DFT results

Fr2AgInCl6 (Fm-3m) was studied in r2SCAN0, where its calculated maximum gap around the Fermi energy equals 3.702 eV and its calculated ε(lowest unoccupied) − ε(highest occupied) equals 3.702 eV. Within MS2, K substituting for Na in NaAgF4 (Fmmm) (1 in 4) is found to have a calculated maximum gap around the Fermi energy of 3.843 eV and a calculated ε(lowest unoccupied) − ε(highest occupied) of 2.067 eV. Bi_{Te} in SrTeO3 (P21/c) (1 out of 8) was studied in HSE, where its calculated maximum gap around the Fermi energy equals 3.295 eV, its calculated ε(lowest unoccupied) − ε(highest occupied) equals 1.559 eV, its total magnetic moment per cell equals 1 μB and its maximum site-projected spin moment equals 0.282 μB. Sb_{S} (site 4 of 4) in MgCd5S6 (R3) (doped with 16.7% antimony) was studied in DD-PBE0, where its calculated maximum gap around the Fermi energy equals 0.877 eV, its calculated ε(lowest unoccupied) − ε(highest occupied) equals 0.000 eV, its total magnetic moment per cell equals 0.998 μB and its maximum site-projected spin moment equals 0.410 μB.